Computed values

compound & symmetry & case & theory & E$_{strain}$ [meV per atom] & average of the two in-plane principal stresses (tension taken as positive) [GPa] \\
\hline
CsAcSe$_2$ & P6$_3$/mmc, hexagonal & (11$\bar{2}$0) biaxial strain, ε = -0.8% & optB86b-vdW & 0.911 & -0.459 \\
ordered Ge$_{0.5}$Si$_{0.5}$C & P$\bar{4}$m2, tetragonal & +3% (001) biaxial strain, out-of-plane dimension fixed & mBEEF & 31.01 & 14.68 \\